Calculations on a neutral P-site vacancy (V_{P}) in KNa₂PO₃S [No. 8] (supercell size: 32 atoms, reference: pure elements) with HSE06 (remark: doubtful: two programs disagree under PBEsol) yield an E_f of 6.79 eV.

With PET-OMat-S (machine-learned potential), we obtain for Rb₂MoWBr₁₂ [No. 166] an elastic constant C11 of 5.68 GPa, an elastic constant C12 of 5.65 GPa, an elastic constant C13 of 4.90 GPa, an elastic constant C33 of 14.95 GPa, an elastic constant C44 of 3.11 GPa and a largest normal-mode wavenumber at the simulation cell's Brillouin-zone center of 220.1 cm^-1.

Calculations on the (100) face of Na₄InBr₅ [No. 87] (14.4 Å slab) with r2SCAN yield an electron affinity of 1.77 eV.

Calculations on a Cd-on-Cr substitution (Cd_{Cr}) in cubic Laves phase NbCr₂ (1 in every 16 substituted) with r2SCAN yield a DOS near EF (about ±0.4 eV) of 0.892 states/eV per atom.

With r2SCAN, we obtain for a Lu-on-Mn substitution (Lu_{Mn}) in τ-MnAl (1 in every 16 substituted) a DOS near EF (about ±0.4 eV) of 0.544 states/eV per atom, a spin polarisation in the vicinity of the Fermi level of -37.10 % and a highest spin moment of any atom of 3.111 Bohr magnetons.

Calculations on ScPdAuZn [F-43m] with r2SCAN yield a DOS near EF (about ±0.4 eV) of 0.457 states/eV per atom.

With vdW-DF2, we obtain for a Hf-on-Ti substitution (Hf_{Ti}) (site 1 of 2) in TaTi₃C₄ [No. 65] (1 in every 12 substituted) (remark: doubtful: it includes the strain energy of another functional's geometry) a substitution energy E_sub of 0.10 eV.

Calculations on BaMgAgGe2 [I-4m2] with PBEsol yield a lowest zone-center optical phonon frequency (negative if imaginary) of 72.14 cm^-1.

Calculations on the (001) face of Co₄Ni₅ [No. 139] (6.9 Å slab) with PBEsol yield a calculated energy gap of 0.00 eV.

With optB86b-vdW, we obtain for a Pt-on-Hf substitution (Pt_{Hf}) in rock-salt HfN (1 in every 16 substituted) (remark: doubtful: it includes the strain energy of another functional's geometry) a substitution energy E_sub of 5.34 eV.

With PBEsol, we obtain for Sr₃TaN₃ [No. 63] (remark: doubtful) a reciprocal of the direction-averaged inverse hole effective mass of 1.320 m_0.

Calculations on a slab model of the (001) surface of MoIrAl (~11 Å thick ({10-10} of the parent hexagonal lattice), outermost Al replaced by Ru) with r2SCAN (remark: doubtful) yield a work function Φ of 4.87 eV.

Calculations on the (100) face of HfVO₄ [No. 12] (6.0 Å slab) with vdW-DF-cx yield a highest spin moment of any atom of 0.943 Bohr magnetons.

With PBEsol, we obtain for the (100) face of Sc₂MoSi₂ [No. 127] (13.3 Å slab) a DOS near EF (about ±0.2 eV) of 0.785 states/eV per atom.

With HISS+SOC, we obtain for the (112̄0) face of In₂Ga₂PSb₃ [No. 156] (8.7 Å slab) a calculated smallest direct gap of 1.787 eV.

With SG4, we obtain for the (112̄0) face of RaGaAs [No. 156] (13.1 Å slab) (remark: doubtful: it includes the strain energy of another functional's geometry) a surface energy γ of 0.47 J/m^2.